Calculations on a free-standing (101) film of 6 cation layers cut from rutile (P42/mnm) TiO2 (2×1 cell, with 2 NH3 taken up on each face per 50 Å² cell) with one-shot HSE06 on r2SCAN+rVV10 orbitals and geometries (remark: not checked against measurements; these methods wrongly put other TiO2 phases below rutile) yield a relative energy (bulk P42/mnm rutile plus free NH₃ at 0 K taken as zero) of 98.0 meV per cation.